DFT results

| Compound | System | Method | Remark | Infrared intensity (per cell, field normal to the surface) [km/mol] |
|---|---|---|---|---|
| α-cristobalite SiO2(101) slab bearing 4.9 NH2 per square nanometer of surface | band of the rock of NH2 bonded to Si (mixed with the motion of the slab's own bonds; 7 modes per cell) at the reacting site before the step N-H* + HfCl4 → N-HfCl3* + HCl, 1.6 nm² cell | HSE06-D3(BJ) | not checked against measurements; one of several forms of this termination | 160 |
| otherwise clean Si(111)-2×2 with adatoms | band of the Si-Cl stretch of Cl bonded to Si (mixed with the motion of the slab's own bonds; one mode per cell) at the reacting site before the step Cl* + H* → HCl(g) (at an adatom and the nearest rest atom (Si-Cl and Ge-H)), 1.5 nm² cell | r2SCAN+rVV10 | not checked against measurements | 84 |